{"compound": "Ca3La4O9 (calcium lanthanum oxide)", "space_group": "R3", "method": "GW (G0W0@r²SCAN)", "theoretical least direct gap [eV]": 5.41, "theoretical band gap with spin-orbit coupling [eV]": 5.39, "theoretical least direct gap with spin-orbit coupling [eV]": 5.39}
{"compound": "intermetallic MgTiIrGa", "space_group": "F-43m", "system": "electrons", "method": "HSE06 with spin–orbit coupling", "Seebeck coefficient at 300 K (doping 1e+18 per cm³) [μV/K]": -682, "Seebeck coefficient at 300 K (doping 1e+19 per cm³) [μV/K]": -484, "Seebeck coefficient at 300 K (doping 1e+20 per cm³) [μV/K]": -289, "Seebeck coefficient at 300 K (doping 1e+21 per cm³) [μV/K]": -123}
{"compound": "Ba(O2)3", "space_group": "C2/c", "method": "r²SCAN shifted to the HSE06 gap", "direct absorption at 589 nm [per μm]": 7.0, "efficiency of an ideal solar cell 0.5 μm thick by direct absorption [%]": 19.9}
{"compound": "Pb3GeO5", "space_group": "P21", "method": "DFT (r2SCAN)", "electron polaron mass [m_e]": 1.4}
{"compound": "Al3O3N", "space_group": "Pnma", "method": "DFT (r2SCAN)", "hole polaron mass [m_e]": 5.0}
{"compound": "GaTaBr6", "space_group": "C2/m", "method": "r²SCAN+rVV10 shifted to the HSE06 gap", "refractive index at 589 nm": 1.99}
{"compound": "intermetallic Th2Ni7", "space_group": "R-3m", "method": "r²SCAN with spin–orbit coupling", "magnetic anisotropy constant [MJ/m³]": -0.085, "magnetic anisotropy energy [meV per magnetic atom]": -0.020}
{"compound": "ZrTi2AuN (zirconium titanium gold nitride)", "space_group": "P4/mmm", "method": "DFT (r2SCAN)", "field gradient Vzz (Au) [×10²¹ V/m²]": 3.18, "field gradient's asymmetry (Au)": 0.00, "quadrupole coupling size (Au) [MHz]": 42.0, "highest NQR line (Au) [MHz]": 21.0}
{"compound": "I-42d CdSnP2(101) on I-42d AgGaSe2(101)", "method": "r²SCAN+rVV10 with dielectric-dependent hybrid r²SCAN band edges", "remark": "this method missed its lab check", "valence offset (film less substrate) [eV]": 0.26, "conduction offset (film less substrate) [eV]": -0.06}
{"compound": "double perovskite ReSr2LiO6", "space_group": "I4/m", "method": "GW (G0W0@r²SCAN)", "theoretical least direct gap [eV]": 3.66, "theoretical band gap with spin-orbit coupling [eV]": 3.63, "theoretical least direct gap with spin-orbit coupling [eV]": 3.65}
{"compound": "strontium aluminum niobate", "space_group": "Fm-3m", "system": "600 K", "method": "DFT (r2SCAN)", "frequency below which heat is carried in 100 nm grains (50%) [cm-1]": 172, "frequency below which heat is carried in 100 nm grains (90%) [cm-1]": 405}
{"compound": "CrGeOS", "space_group": "P1", "method": "DFT (r2SCAN)", "electron density of states mass [m_e]": 2.9, "effective density of conduction states at 300 K [per cm³]": 1.2e+20, "distance to the next conduction band of its spin [eV]": 0.53, "hole mass [m_e]": 1.4, "hole density of states mass [m_e]": 3.3, "effective density of valence states at 300 K [per cm³]": 1.5e+20}